PBEsol gives Nb$_{2}$O$_{8}$TiW (space group Pm, #6) (under uniaxial strain of +1% in the [001] direction) a lattice parameter a of 4.803 Å, a lattice parameter b of 2.862 Å, a unit-cell edge length c of 9.787 Å, a ρ$_{calc}$ of 6.734 g/cc, a mean NN distance of 1.982 Å and a minimum first-shell distance around W of 1.953 Å.